Relaxed structures from a DFT study of Ru(CH3CH(CH2)CH3)F4 adsorbed on Al/Ru-terminated RuAl(110)

They can include metastable forms and reference structures, such as a clean host or a free molecule. Learned potentials proposed many of the starting structures, and made any amorphous part.

A slab (Al32C4F4H9Ru33), relaxed in rev-vdW-DF2 with the first 32 atoms held:
82
Lattice="10.3674 0 0 -3.4558 9.7744 0 0 0 25" pbc="T T F"
Ru 0.864 1.222 6
Al 3.456 1.222 6
Ru 6.048 1.222 6
Al 8.639 1.222 6
Al 0 3.665 6
Ru 2.592 3.665 6
Al 5.184 3.665 6
Ru 7.776 3.665 6
Ru -0.864 6.109 6
Al 1.728 6.109 6
Ru 4.32 6.109 6
Al 6.912 6.109 6
Al -1.728 8.553 6
Ru 0.864 8.553 6
Al 3.456 8.553 6
Ru 6.048 8.553 6
Al 0 0 8.116
Ru 2.592 0 8.116
Al 5.184 0 8.116
Ru 7.776 0 8.116
Ru -0.864 2.444 8.116
Al 1.728 2.444 8.116
Ru 4.32 2.444 8.116
Al 6.912 2.444 8.116
Al -1.728 4.887 8.116
Ru 0.864 4.887 8.116
Al 3.456 4.887 8.116
Ru 6.048 4.887 8.116
Ru -2.592 7.331 8.116
Al 0 7.331 8.116
Ru 2.592 7.331 8.116
Al 5.184 7.331 8.116
Ru 0.859 1.22 10.202
Al 3.448 1.209 10.176
Al 8.629 1.229 10.185
Al 0.001 3.665 10.195
Al 5.186 3.664 10.228
Ru -0.858 6.112 10.202
Al 1.74 6.101 10.188
Al 6.921 6.121 10.176
Ru 0.863 8.546 10.202
Al -1.728 8.553 10.214
Al 3.456 8.552 10.195
Ru 6.048 8.558 10.202
Ru 6.034 1.251 10.259
Ru 2.628 3.662 10.267
Ru 7.743 3.668 10.259
Ru 4.335 6.076 10.267
Ru 2.607 0.018 12.268
Ru 7.818 0.002 12.268
Ru 9.516 2.403 12.268
Al 1.677 2.467 12.328
Al -1.684 4.862 12.322
Ru 0.844 4.924 12.269
Ru 2.55 7.338 12.269
Ru 7.764 7.311 12.268
Al -0.034 7.355 12.344
Al 5.144 7.371 12.327
Al -3.418 9.748 12.343
Al 1.766 9.742 12.322
Ru 4.265 2.376 12.367
Ru 6.093 4.962 12.367
Al 6.934 2.428 12.52
Al 3.418 4.914 12.552
F 6.883 2.465 14.361
Ru 5.18 3.669 14.4
F 3.474 4.876 14.388
F 4.039 2.032 14.508
F 6.344 5.291 14.507
H 6.302 1.25 16.296
H 7.837 3.423 16.293
C 4.98 3.814 16.501
H 3.954 3.436 16.638
H 4.994 4.907 16.636
C 5.934 1.582 17.277
C 7.403 3.661 17.274
H 4.907 1.205 17.398
C 5.979 3.108 17.401
H 7.416 4.755 17.393
H 6.562 1.113 18.05
H 8.055 3.227 18.047
H 5.632 3.355 18.429

A slab (Al32C4F4H9Ru33), relaxed in rev-vdW-DF2 with the first 32 atoms held:
82
Lattice="10.3674 0 0 -3.4558 9.7744 0 0 0 25" pbc="T T F"
Ru 0.864 1.222 6
Al 3.456 1.222 6
Ru 6.048 1.222 6
Al 8.639 1.222 6
Al 0 3.665 6
Ru 2.592 3.665 6
Al 5.184 3.665 6
Ru 7.776 3.665 6
Ru -0.864 6.109 6
Al 1.728 6.109 6
Ru 4.32 6.109 6
Al 6.912 6.109 6
Al -1.728 8.553 6
Ru 0.864 8.553 6
Al 3.456 8.553 6
Ru 6.048 8.553 6
Al 0 0 8.116
Ru 2.592 0 8.116
Al 5.184 0 8.116
Ru 7.776 0 8.116
Ru -0.864 2.444 8.116
Al 1.728 2.444 8.116
Ru 4.32 2.444 8.116
Al 6.912 2.444 8.116
Al -1.728 4.887 8.116
Ru 0.864 4.887 8.116
Al 3.456 4.887 8.116
Ru 6.048 4.887 8.116
Ru -2.592 7.331 8.116
Al 0 7.331 8.116
Ru 2.592 7.331 8.116
Al 5.184 7.331 8.116
Al -0.068 3.567 10.126
Al 1.805 6.216 10.092
Ru 0.885 1.21 10.232
Al 3.458 1.238 10.182
Ru 6.051 1.216 10.203
Al 8.635 1.213 10.201
Al 5.164 3.654 10.19
Ru 7.759 3.68 10.233
Ru 4.339 6.091 10.23
Al 6.927 6.115 10.183
Al -1.731 8.529 10.19
Ru 0.842 8.564 10.23
Al 3.462 8.56 10.207
Ru 6.042 8.553 10.203
Ru 2.533 3.699 10.406
Ru -0.812 6.063 10.406
Ru 0.908 4.951 12.007
Ru 2.597 7.336 12.244
Ru 2.601 0 12.259
Ru 7.782 0.008 12.302
Ru 4.322 2.413 12.272
Al 6.889 2.436 12.336
Ru 9.486 2.419 12.254
Ru 6.045 4.894 12.259
Al 5.173 7.344 12.346
Ru 7.747 7.322 12.272
Al 1.745 9.768 12.346
Al 6.913 9.751 12.336
Al 1.709 2.359 12.583
Al 8.566 4.841 12.587
Al 3.532 4.89 12.579
Al -0.021 7.405 12.577
F 2.895 4.886 14.288
F 0.192 6.805 14.286
F 1.309 2.704 14.37
F -1.343 4.584 14.376
Ru 0.747 4.721 14.403
H -0.003 3.651 16.261
C 1.23 5.415 16.307
H 2.322 5.418 16.414
H 0.8 6.417 16.426
C 0.503 4.301 17.029
H 2.235 2.976 17.098
H -1.33 5.45 17.319
C 1.465 3.371 17.776
C -0.635 4.834 17.908
H 0.926 2.52 18.216
H -1.205 4.007 18.355
H 1.969 3.918 18.588
H -0.23 5.453 18.723

A slab (Al32C4F4H9Ru33), relaxed in rev-vdW-DF2 with the first 32 atoms held:
82
Lattice="10.3674 0 0 -3.4558 9.7744 0 0 0 25" pbc="T T F"
Ru 0.864 1.222 6
Al 3.456 1.222 6
Ru 6.048 1.222 6
Al 8.639 1.222 6
Al 0 3.665 6
Ru 2.592 3.665 6
Al 5.184 3.665 6
Ru 7.776 3.665 6
Ru -0.864 6.109 6
Al 1.728 6.109 6
Ru 4.32 6.109 6
Al 6.912 6.109 6
Al -1.728 8.553 6
Ru 0.864 8.553 6
Al 3.456 8.553 6
Ru 6.048 8.553 6
Al 0 0 8.116
Ru 2.592 0 8.116
Al 5.184 0 8.116
Ru 7.776 0 8.116
Ru -0.864 2.444 8.116
Al 1.728 2.444 8.116
Ru 4.32 2.444 8.116
Al 6.912 2.444 8.116
Al -1.728 4.887 8.116
Ru 0.864 4.887 8.116
Al 3.456 4.887 8.116
Ru 6.048 4.887 8.116
Ru -2.592 7.331 8.116
Al 0 7.331 8.116
Ru 2.592 7.331 8.116
Al 5.184 7.331 8.116
Ru 0.854 1.211 10.245
Al 3.455 1.212 10.197
Ru 6.038 1.231 10.2
Al 8.64 1.207 10.202
Al 0.019 3.685 10.151
Ru 2.608 3.658 10.197
Al 5.196 3.681 10.213
Ru 7.799 3.655 10.222
Al 6.867 6.046 10.155
Al 1.719 6.094 10.206
Ru 4.301 6.118 10.202
Ru 0.865 8.541 10.236
Al -1.684 8.592 10.206
Al 3.47 8.567 10.191
Ru 6.094 8.547 10.291
Ru -0.885 6.136 10.354
Ru -0.782 2.509 12.213
Ru 7.717 0.033 12.283
Al 1.811 2.411 12.294
Ru 4.363 2.434 12.262
Al 6.926 2.475 12.317
Ru 0.891 4.773 12.271
Al 3.42 4.864 12.338
Ru 5.977 4.931 12.337
Ru 2.624 7.324 12.264
Al 5.142 7.35 12.345
Ru 7.705 7.37 12.254
Al 1.737 9.757 12.329
Ru 2.634 0.028 12.355
Al 8.475 4.947 12.377
Al 10.279 0.134 12.538
Al 0.108 7.282 12.53
F -1.062 4.45 13.856
H 6.482 4.913 14.269
F -0.286 7.133 14.32
Ru -2.068 8.244 14.322
F 6.764 9.649 14.365
F 2.684 0.032 14.494
C 6.353 4.818 15.39
H 6.508 3.758 15.633
H 5.318 5.1 15.635
H 6.114 7.469 15.599
C 7.179 7.179 15.652
H 8.384 5.399 15.788
C 7.371 5.729 16.068
H -2.712 7.862 16.413
C 7.229 5.589 17.595
H 7.35 4.54 17.905
H 6.238 5.933 17.931
H 7.992 6.187 18.115

A slab (Al32C4F4H9Ru33), relaxed in rev-vdW-DF2 with the first 32 atoms held:
82
Lattice="10.3674 0 0 -3.4558 9.7744 0 0 0 25" pbc="T T F"
Ru 0.864 1.222 6
Al 3.456 1.222 6
Ru 6.048 1.222 6
Al 8.639 1.222 6
Al 0 3.665 6
Ru 2.592 3.665 6
Al 5.184 3.665 6
Ru 7.776 3.665 6
Ru -0.864 6.109 6
Al 1.728 6.109 6
Ru 4.32 6.109 6
Al 6.912 6.109 6
Al -1.728 8.553 6
Ru 0.864 8.553 6
Al 3.456 8.553 6
Ru 6.048 8.553 6
Al 0 0 8.116
Ru 2.592 0 8.116
Al 5.184 0 8.116
Ru 7.776 0 8.116
Ru -0.864 2.444 8.116
Al 1.728 2.444 8.116
Ru 4.32 2.444 8.116
Al 6.912 2.444 8.116
Al -1.728 4.887 8.116
Ru 0.864 4.887 8.116
Al 3.456 4.887 8.116
Ru 6.048 4.887 8.116
Ru -2.592 7.331 8.116
Al 0 7.331 8.116
Ru 2.592 7.331 8.116
Al 5.184 7.331 8.116
Al 3.381 1.114 10.09
Al 5.255 3.76 10.127
Ru 0.847 1.239 10.231
Al 8.626 1.217 10.181
Al 0.021 3.676 10.19
Ru 7.793 3.652 10.231
Ru -0.866 6.115 10.202
Al 1.727 6.095 10.183
Ru 4.3 6.118 10.234
Al 6.917 6.118 10.201
Al -1.734 8.543 10.206
Ru 0.887 8.54 10.231
Al 3.46 8.573 10.19
Ru 6.054 8.552 10.203
Ru 5.995 1.263 10.403
Ru 2.654 3.635 10.409
Ru 4.267 2.381 12.005
Ru -0.861 9.764 12.243
Ru 7.805 0.013 12.27
Ru -0.861 2.433 12.259
Al -1.703 4.894 12.333
Ru 0.867 4.914 12.271
Ru 6.059 4.919 12.253
Al -0.014 7.333 12.348
Ru 2.584 7.333 12.261
Ru 7.772 7.322 12.302
Al 5.182 7.359 12.337
Al -3.441 9.759 12.344
Al 1.649 2.437 12.577
Al 6.984 2.496 12.563
Al 3.475 4.975 12.608
Al 1.753 9.705 12.588
F 5.016 0.544 14.299
F 2.298 2.413 14.277
F 6.528 2.799 14.345
Ru 4.448 2.619 14.392
F 3.877 4.623 14.399
H 3.97 0.867 16.349
C 3.924 1.962 16.298
H 6.606 1.339 16.461
H 2.905 2.334 16.467
H 5.366 3.554 16.451
C 5.003 2.696 17.071
C 6.21 1.804 17.374
H 7.021 2.383 17.84
H 5.92 1.001 18.069
H 3.586 4.012 18.099
C 4.423 3.342 18.342
H 5.196 3.928 18.861
H 4.055 2.567 19.031

A slab (Al32C4F4H9Ru33), relaxed in rev-vdW-DF2 with the first 32 atoms held:
82
Lattice="10.3674 0 0 -3.4558 9.7744 0 0 0 25" pbc="T T F"
Ru 0.864 1.222 6
Al 3.456 1.222 6
Ru 6.048 1.222 6
Al 8.639 1.222 6
Al 0 3.665 6
Ru 2.592 3.665 6
Al 5.184 3.665 6
Ru 7.776 3.665 6
Ru -0.864 6.109 6
Al 1.728 6.109 6
Ru 4.32 6.109 6
Al 6.912 6.109 6
Al -1.728 8.553 6
Ru 0.864 8.553 6
Al 3.456 8.553 6
Ru 6.048 8.553 6
Al 0 0 8.116
Ru 2.592 0 8.116
Al 5.184 0 8.116
Ru 7.776 0 8.116
Ru -0.864 2.444 8.116
Al 1.728 2.444 8.116
Ru 4.32 2.444 8.116
Al 6.912 2.444 8.116
Al -1.728 4.887 8.116
Ru 0.864 4.887 8.116
Al 3.456 4.887 8.116
Ru 6.048 4.887 8.116
Ru -2.592 7.331 8.116
Al 0 7.331 8.116
Ru 2.592 7.331 8.116
Al 5.184 7.331 8.116
Al 3.459 1.23 10.212
Al 8.641 1.216 10.184
Al 0.003 3.664 10.194
Al 5.186 3.67 10.217
Ru 7.777 3.662 10.198
Ru -0.867 6.111 10.192
Al 1.727 6.111 10.19
Ru 4.326 6.111 10.2
Al 6.907 6.098 10.226
Ru 6.052 8.547 10.196
Al -1.724 8.554 10.181
Al 3.455 8.554 10.196
Ru 0.9 1.23 10.264
Ru 6.015 1.21 10.258
Ru 2.588 3.637 10.251
Ru 0.864 8.588 10.266
Ru -2.571 7.359 12.243
Al 10.343 0.018 12.308
Al 6.907 2.427 12.292
Ru 9.461 2.462 12.261
Ru 0.826 4.899 12.271
Al 3.415 4.901 12.281
Ru 6.034 4.891 12.32
Al 8.612 4.909 12.32
Al 0.034 7.305 12.313
Ru 2.622 7.314 12.27
Al 5.211 7.324 12.341
Ru 4.346 9.762 12.269
Ru -0.864 9.747 12.391
Ru 4.306 2.439 12.452
Al 1.66 2.477 12.599
Al 1.794 9.732 12.638
H 4.709 3.564 13.761
F 1.689 2.317 14.431
H 6.483 4.701 14.367
F -1.256 9.144 14.359
Ru 3.412 1.131 14.468
F 1.661 9.706 14.48
C 4.476 2.829 14.748
H 6.541 2.207 14.917
H 3.763 3.522 15.243
C 6.389 4.299 15.423
C 5.836 2.873 15.455
H 7.404 4.358 15.844
H 5.734 4.999 15.963
F 3.216 0.963 16.369
C 5.751 2.391 16.908
H 5.447 1.34 16.963
H 6.732 2.507 17.392
H 5.014 2.981 17.474
